Computed values

| Compound | Symmetry | Case | Method | Principal ¹³C hyperfine coupling constant of smallest magnitude [MHz] | Middle principal component of the carbon-13 HFC tensor (ordered by magnitude) [MHz] | ¹³C hyperfine principal value Azz (largest in magnitude) [MHz] | Core-polarization contribution to the ¹³C isotropic hyperfine coupling constant [MHz] |
|---|---|---|---|---|---|---|---|
| 3C-SiC | F-43m | interstitial C, 3C polytype, charge +1, spin 1/2, about D2 symmetry, nucleus: C with 4 Si at 1.84 to 1.90 Å, 2.79 Å from the atom with the most spin, mean of 4 alike | DFT-HSE06 | 16.9 | 16.9 | 27.3 | -3.13 |